Simulation summary

Ni3Si (Pm-3m), Au migration by the vacancy mechanism, on Ni's site, paired with a vacancy of Ni by optB86b-vdW on r2SCAN geometries (remark: not checked against measurements) → binding energy of the solute–vacancy pair (positive values mean binding) 0.37 eV
V2N (P-31m), Pt migration by the vacancy mechanism, on V's site, paired with a vacancy of V by PBEsol on r2SCAN geometries (remark: not checked against measurements) → binding energy of the solute–vacancy pair (positive values mean binding) 0.55 eV
RhAl (rhodium aluminide) (Pm-3m), vacancy-assisted K migration, occupying the Rh lattice site, associated with a missing Rh atom by PBEsol on r2SCAN geometries (remark: not checked against measurements; may not be converged with the cell's size) → binding energy of the solute–vacancy pair (positive values mean binding) 0.20 eV
Ti2AlN (P63/mmc), vacancy-assisted Mn migration, occupying the Al lattice site, associated with a missing Al atom by r²SCAN (remark: not checked against measurements) → binding energy of the solute–vacancy pair (positive values mean binding) -0.02 eV
ScAl (Pm-3m), Ag migration by the vacancy mechanism, on Al's site, paired with a vacancy of Al by PBEsol on r2SCAN geometries (remark: not checked against measurements) → binding energy of the solute–vacancy pair (positive values mean binding) 0.01 eV
TiSi2 (titanium disilicide) (Cmcm), vacancy-assisted Al migration, substituting for Si, with an Si vacancy partner, cell setting a < c < b by PBEsol on r2SCAN geometries (remark: not checked against measurements) → binding energy of the solute–vacancy pair (positive values mean binding) -0.07 eV
NbC (columbium carbide) (Fm-3m), vacancy-assisted Ir migration, occupying the C lattice site, associated with a missing C atom by PBEsol on r2SCAN geometries (remark: not checked against measurements; the ideal crystal is unstable in this method) → binding energy of the solute–vacancy pair (positive values mean binding) 0.02 eV
MoSi2 (moly disilicide) (I4/mmm), vacancy-assisted Fe migration, occupying the Mo lattice site, associated with a missing Mo atom by optB86b-vdW on r2SCAN geometries (remark: not checked against measurements; may not be converged with the cell's size) → binding energy of the solute–vacancy pair (positive values mean binding) 0.09 eV
TiSi (titanium monosilicide) (Pnma), vacancy-assisted Au migration, on the Si site, paired with a V_Si, axes b < c < a by optB86b-vdW on r2SCAN geometries (remark: not checked against measurements) → binding energy of the solute–vacancy pair (positive values mean binding) 0.10 eV
HfC (hafnium(IV) carbide) (Fm-3m), vacancy-assisted Fe migration, occupying the Hf lattice site, associated with a missing Hf atom by optB86b-vdW on r2SCAN geometries (remark: not checked against measurements) → binding energy of the solute–vacancy pair (positive values mean binding) 1.23 eV
RuSi (Pm-3m), Nb migration by the vacancy mechanism, on Si's site, paired with a vacancy of Si by optB86b-vdW on r2SCAN geometries (remark: not checked against measurements; may not be converged with the cell's size) → binding energy of the solute–vacancy pair (positive values mean binding) 0.36 eV
TaSi2 (tantalum disilicide) (P6222), vacancy-assisted Hf migration, occupying the Ta lattice site, associated with a missing Ta atom by r²SCAN (remark: not checked against measurements) → binding energy of the solute–vacancy pair (positive values mean binding) 0.11 eV
RhSi (rhodium monosilicide) (Pnma), vacancy-assisted Cu migration, replacing silicon, paired with a silicon vacancy, b the shortest and c the longest axis by optB86b-vdW on r2SCAN geometries (remark: not checked against measurements) → binding energy of the solute–vacancy pair (positive values mean binding) 0.15 eV
W2C (tungsten hemicarbide) (P-31m), vacancy-assisted Ca migration, occupying the W lattice site, associated with a missing W atom by optB86b-vdW on r2SCAN geometries (remark: not checked against measurements) → binding energy of the solute–vacancy pair (positive values mean binding) 0.55 eV
ZrC (zirconium(IV) carbide) (Fm-3m), vacancy-assisted Co migration, occupying the C lattice site, associated with a missing C atom by optB86b-vdW on r2SCAN geometries (remark: not checked against measurements) → binding energy of the solute–vacancy pair (positive values mean binding) 0.42 eV